Simulation summary

PBEsol + Boltzmann transport with a constant mean free path predicts that YNi2P2 (I4/mmm) (r²SCAN geometry) (remark: not checked against measurements) has a transverse orbital magnetoresistance Δρ/ρ at Bλ = 100 T nm (averaged over three axes) of 0.67 %, a transverse orbital magnetoresistance Δρ/ρ at Bλ = 1000 T nm (averaged over three axes) of 19 %, an ordinary (orbital) longitudinal magnetoresistance averaged over three axes at a field–mean-free-path product of 100 T nm of 0.52 % and an ordinary (orbital) longitudinal magnetoresistance averaged over three axes at a field–mean-free-path product of 1000 T nm of 15 %.
r²SCAN+rVV10 gives Hf0.5Zr0.5O2 in the tetragonal P42/nmc structure with Mg replacing 6.25% of the cations, charge-balanced by vacancies on 3.12% of the O sites (0% biaxial strain relative to the polar phase's (001) plane, lowest-energy orientation for this phase, one Hf15Zr15Mg2O62 SQS cell) (remark: not checked against measurements; the tetragonal cell is distorted, and is tetragonal only on average) an orientationally averaged ε_∞ of 4.77.
PBE0-D3(BJ) gives the gas-phase reaction Al(EtCp)(CH3)2 → Al(CH3)3 + cyclo[C(CH2)CHCHCHCH] (remark: a bond opens before this saddle, over an unknown barrier) a magnitude of the imaginary frequency at the transition state of 371 cm^-1, a breaking C–C bond length in the transition state of 2.177 angstrom, a breaking Al-C bond distance at the TS of 2.52 angstrom and an Al-C bond length in the transition state (forming bond) of 2.14 angstrom.
r2SCAN gives Li on Zn's site next to W on In's site in InGaZnO4 (P2/m) (Ga and Zn ordered in rows, charge +2, on the In site with 6 O at 2.15 to 2.21 Å, atom: Li with 5 O at 1.95 to 2.22 Å, part of the defect) a net Bader charge on Li in the ground state of 0.87 e.
r²SCAN+rVV10 on rescaled rev-vdW-DF2 geometries predicts that O in place of one Ta atom in the top plane of the Ta(110) surface (O relaxes off the site) (remark: the same calculation in rev-vdW-DF2 missed its lab check on pure metals; metastable, as the impurity lies lower away from the site) has a substitutional formation energy E_f (μ_O from gaseous H2O minus H2, μ_Ta from bulk solid Ta) of -1.50 eV and a segregation energy ΔE_seg referenced to a like site 4.6 Å beneath the surface (negative values favour this site) of -1.84 eV.
r²SCAN+rVV10 predicts that the reaction SiHCl3(g) → SiCl3* + H* (dissociative adsorption) at two top atoms that surface each other across a trough (bare Si and bare Si) on H-terminated Si(110) except at the reaction site (in-plane supercell area 1.25 nm²) has a d(Si–Si) at the TS (bond formed) of 3.45 angstrom, a TS distance between the H and Si atoms that become bonded of 1.95 angstrom, a TS bond length of the Si–H bond that is cleaved of 1.58 angstrom and a lower bound on the imaginary mode frequency at the first-order saddle point of 620 cm^-1.
detailed balance with unit sticking on r²SCAN+rVV10//rev-vdW-DF2 gives adsorbed MoOI2 on Mo(110) (remark: the same calculation in rev-vdW-DF2 missed its lab check on binding energies; some starts fell apart, so it may be short-lived) a log10(k_d/s⁻¹) for desorption at 200 °C of -49.6, a log10(k_d/s⁻¹) for desorption at 300 °C of -37.6 and a log10(k_d/s⁻¹) for desorption at 400 °C of -29.3.
PBE0-D3(BJ)//ωB97X-D3(BJ) gives the gas-phase dissociative ionization e⁻ + MoCl3(OtBu) → MoCl2(OtBu)⁺ + Cl + 2 e⁻ (remark: not checked against measurements) a thermodynamic threshold energy at 0 K of 11.06 eV.
r²SCAN+rVV10 predicts that a surface Hf atom (bonded to 6 O, and to N of the adsorbate; 3.2 Å below the adsorbate-free surface's top heavy atom) beside intact adsorbed pyridine on a-HfO2 with OH coverage of 6.7 nm⁻² (adsorbate coverage of 0.84 per nm²) (remark: one small patch, and a learned potential made the glass) has a smallest bonded Hf–O distance of 2.01 angstrom, a max. Hf-O bond distance of 2.30 angstrom and a bond length between surface Hf and adsorbate N of 2.52 angstrom.
r2SCAN gives an O atom (bonded to 2 In and 1 Ga at 1.84 to 2.19 Å) in indium gallium oxide (amorphous, 2 In per 1 Ga) (defect-free quenched configuration #1) (remark: such values missed their lab check; a learned potential made the glass) an electric quadrupole coupling constant C_Q of the O-17 nucleus of 5.31 MHz and an asymmetry parameter η of the electric field gradient tensor of 0.53.
transition-state theory on r²SCAN+rVV10 gives tris(acetylacetonato)ruthenium adsorbed on a full inhibitor layer of (dimethylamino)trimethylsilane (bound by SiMe3(NMe2) + H* → SiC3H9* + C2H7N; 0.7 per nm²) on amorphous SiO2 with a methylated surface, used as a model of SiOCH, having 2.8 Si-CH3 and 1.4 OH per square nanometer (in-plane cell area 1.45 nm²) (remark: not checked against measurements; crowded by its periodic images; one patch of a glass that a learned potential made; the slab may have a lower form; with estimated vibrations) an activation energy for molecular desorption from the Arrhenius equation at 250 °C of 1.00 eV, a log10(ν_des / s⁻¹) for desorption of the intact molecule at 250 °C of 19.3, a lg(k_des/s⁻¹), molecular desorption, T = 150 °C of 7.3, a lg(k_des/s⁻¹), molecular desorption, T = 250 °C of 9.6 and a lg(k_des/s⁻¹), molecular desorption, T = 350 °C of 11.2.
scalar-relativistic PBE0 gives a neutral Si atom interacting with a neutral Re atom in vacuum (energies in the center-of-mass system, collision at zero impact parameter, lowest state found) (remark: not checked against measurements; lacks spin-orbit coupling, which matters here) a closest-approach distance at 1 eV of 1.715 angstrom, a closest-approach distance at 3 eV of 1.651 angstrom, a closest-approach distance at 10 eV of 1.505 angstrom, a closest-approach distance at 30 eV of 1.300 angstrom and a closest-approach distance at 100 eV of 1.033 angstrom.